First-principles data

Within r2SCAN, a Ga atom (bonded to 4 O; 3.40 Å from the defect) at an O vacancy holding two H (charge 0; as two H on metals; the missing O was bonded to 2 In, 1 Ga and 1 Zn; nearest metals In at 2.1 Å, Zn at 2.2 Å, Ga at 2.3 Å, In at 2.6 Å and Zn at 3.0 Å) in amorphous-phase InGaZnO4 (remark: not checked against measurements; a learned potential made the glass; with the core hole its sign may differ) is found to have a Ga 1s binding energy shift in the initial-state approximation, relative to the Ga mean in the pristine film of 0.11 eV and a defect-induced initial-state shift in the Ga 1s binding energy of the same atom of 0.02 eV.

Within r2SCAN, a Ga atom (bonded to 4 O; 3.74 Å from the defect) at an O vacancy (charge 0; the missing O was bonded to 2 In, 1 Ga and 1 Zn; nearest metals In at 1.4 Å, Ga at 1.6 Å, In at 2.5 Å, Zn at 2.6 Å and Ga at 3.7 Å) in amorphous In-Ga-Zn oxide (In:Ga:Zn = 1:3:2) (remark: not checked against measurements; a learned potential made the glass; with the core hole its sign may differ) is found to have a Ga 1s binding energy shift in the initial-state approximation, relative to the Ga mean in the pristine film of 0.46 eV and a defect-induced initial-state shift in the Ga 1s binding energy of the same atom of 0.12 eV.

A Ga atom (bonded to 4 O; 3.10 Å from the defect) at an O vacancy holding two H (charge +2; as one H on metal and a hydroxyl; the missing O was bonded to 3 Ga; nearest metals Ga at 1.8 Å, Ga at 1.8 Å, Ga at 2.6 Å, Ga at 3.1 Å and Ga at 3.5 Å) in amorphous Ga2O3 was studied in r2SCAN (remark: not checked against measurements; a learned potential made the glass; without the cell's charged background, about 0.2 eV higher per unit of positive charge; with the core hole its sign may differ), where its Ga 1s binding energy shift in the initial-state approximation, relative to the Ga mean in the pristine film equals 0.30 eV and its defect-induced initial-state shift in the Ga 1s binding energy of the same atom equals 0.17 eV.